When a Sn_Ga center in Zr4GaC2P (space group P-6m2) (1-in-4 replacement) is calculated with revTPSS (remark: doubtful: it includes the strain energy of another functional's geometry), the substitutional energy is -0.69 eV.

We ran PET-OMAD-S (machine-learned potential) on Sn substituting for In (next to 2 As and 2 P) in In2Ga4P3As3 (space group P1) (1 in 4) and found that its substitutional energy is 0.33 eV.

When an Al_Ga center in Ta4GaP (space group P4/mcc) (1-in-4 replacement) is calculated with MACE-MPA-0 (machine-learned potential), the substitutional energy is 0.15 eV.

When an Al_Fe center in Fe2Si3 (space group P-3m1) (1-in-18 replacement) is calculated with HSE06, the substitutional energy is -0.69 eV.

We ran PET-MAD-S 1.6 (machine-learned potential) on an In_Al center (site 1 of 3) in TiAl5 (space group C2/m) (1-in-30 replacement) and found that its substitutional energy is 0.74 eV.

When a Bi_Y center in fergusonite yttrium niobate (1-in-4 replacement) is calculated with r2SCAN, the substitutional energy is 7.18 eV.

We ran r2SCAN on Zr substituting for Ta (next to 12 Co and 4 Ta) in TiTa3Co8 (space group P-4m2) (1 in 6) and found that its substitutional energy is -0.10 eV.

When a Pb_Ga center (site 4 of 4) in In2Ga4P5Sb (space group Cm) (1-in-12 replacement) is calculated with PET-OMat-S+D3(BJ) (machine-learned potential), the substitutional energy is 1.67 eV.

When a Pd_Mg center in wolframite-type magnesium molybdate (1-in-4 replacement) is calculated with WC (remark: doubtful: it includes the strain energy of another functional's geometry), the substitutional energy is 6.17 eV.

When a Nb_Ta center in wolframite-type scandium tantalate (space group P2/c) (1-in-4 replacement) is calculated with HSE06 (remark: doubtful: it includes the strain energy of another functional's geometry), the substitutional energy is 0.55 eV.

We ran PET-OMat-S (machine-learned potential) on a Ru_Fe center (site 3 of 3) in Fe3PdNi4 (space group Pmma) (1-in-12 replacement) and found that its substitutional energy is 0.69 eV.

We ran HSE06 on Ag substituting for Si in Pt2Si (space group I4/mmm) (1 in 8) (remark: doubtful: it includes the strain energy of another functional's geometry) and found that its substitutional energy is 3.27 eV.

When a Sn_Bi center in YTl2BiS4 (space group P2/m) (1-in-4 replacement) is calculated with r2SCAN, the substitutional energy is 0.42 eV.

When W substituting for Re in K4Re2OCl10 (space group Fmmm) (1 in 4) is calculated with HSE06 (remark: not the ground state; doubtful: it includes the strain energy of another functional's geometry), the substitutional energy is -1.94 eV.

We ran r2SCAN on Ni substituting for Si (site 8 of 8) in Hf3W2Ti3Si8 (space group Pm) (1 in 16) (remark: doubtful: the cell may not be fully relaxed) and found that its substitutional energy is 0.01 eV.

We ran r2SCAN on a Sn_In center in Y3InO (space group Pm-3m) (1-in-8 replacement) and found that its substitutional energy is 0.03 eV.